Simulation summary

formula & space group & system & method & remark & result \\
\hline
Hg$_{2}$MgS$_{3}$ & Cm & ordered, space group Cm & HSE06 & - & onset of strong absorption (10 per μm) 2.922 eV; reflectance at 589 nm 18.42 %; refractive index at 589 nm 2.479; extinction coefficient at 589 nm 0.228; refractive index at 193 nm 2.149; extinction coefficient at 193 nm 0.878 \\
TaW$_{7}$ & Immm & - & LAK & - & density of states within about 0.2 eV of the Fermi level 0.307 states/eV per atom \\
Al3S4 & Fd-3m & - & MACE-MPA-0 (machine-learned potential) & without LO-TO splitting & highest zone-center phonon frequency 370 cm-1 \\
C$_{6}$FI$_{2}$N$_{3}$O$_{6}$ & C2 & at 0.5 GPa & PET-OMat-S+D3(BJ) (machine-learned potential) & - & volume 14.8 Å³/atom \\